Simulation summary

compound	symmetry	case	functional	result
Hf3Os2Pb2	I4/mmm	-	r2SCAN	atomic volume 21.4 A^3/atom
YNiSb2	P4/nmm	-	r2SCAN+U	K_0 80 GPa
NaCaPd8Al2	P4/nmm	-	r2SCAN	density 8.51 g cm⁻³; energy relative to competing phases 92 meV per atom; cohesive energy (E_coh) 4.17 eV atom⁻¹; D(E_F) 0.34 per eV per atom
Sr2CaF6	P-3m1	(0001) surface	r2SCAN+rVV10	ionisation energy 8.18 eV
Cu2TiO3	P4/mmm	-	HSE06	density 1.93 g cm⁻³; energy relative to competing phases 77 meV per atom
Sn2GeS6	P-31m	-	r2SCAN+rVV10	E_form -0.43 eV atom⁻¹
(111)-oriented Ta3Be2Si surface	Fd-3m	-	r2SCAN	specific surface energy 2.46 J/m²
Ta2NbAl3B12	P6/mmm	-	r2SCAN	atomic volume 8.8 A^3/atom
K2CeHgF8	P4/n	-	r2SCAN	atomic volume 16.2 A^3/atom
Hf3TaSi4As4	P4mm	-	r2SCAN	modulus of elasticity in shear 93 GPa; Young's modulus (Y) 229 GPa
Sc3Ti3N5	Pmmm	dilute Cu impurity	r2SCAN	solution energy of Cu 2.65 eV; heat of solution of copper at its solubility limit 2.72 eV; volume change per Cu solute atom 13.4 Å³; enthalpy of solution at saturation relative to that from the pure element 0.07 eV
Ca3In2P4	C2/c	-	r2SCAN	E_form -0.97 eV atom⁻¹
Ba3TiO4(O2)	I4/mcm	-	r2SCAN	atomic volume 16.8 A^3/atom
NiSnF8	C2/m	-	r2SCAN+rVV10	K_0 36 GPa
Th3Ni3Sb4	I-43d	-	HSE06	calculated E_g^dir 1.18 eV; calculated SOC-corrected band gap 0.91 eV
Mn2FeN3	P63/mmc	(0001) surface	RPBE	E_ads of OH (RPBE) 0.26 eV
Ni2Ga3	Cm	neutral Ni-site vacancy (V_Ni)	r2SCAN	ΔM_tot per vacancy 0.00 Bohr magnetons
(110)-oriented Ca2HfO4 surface	Pbca	-	r2SCAN	specific surface energy 1.29 J/m²
Ba3GeO	Cmcm	-	PBEsol	density 5.63 g cm⁻³; energy relative to competing phases 129 meV per atom; D(E_F) 0.35 per eV per atom
Fe2CoB3	P-1	(021) surface	r2SCAN	specific surface energy 2.08 J/m²
Ni5AlSe	P4/mmm	-	r2SCAN	density 7.87 g cm⁻³; cohesive energy (E_coh) 4.48 eV atom⁻¹; D(E_F) 0.633 per eV per atom
ordered In0.2Ga0.8As0.9P0.1	P1	-	r2SCAN+rVV10	magnetization M 0.00 Bohr magnetons per atom
(0001)-oriented Tl4V2O7 surface	P-3m1	-	r2SCAN	specific surface energy 0.21 J/m²
(121)-oriented Ba3PbO surface	Imma	-	r2SCAN	r2SCAN molecular adsorption energy of NH3 -0.51 eV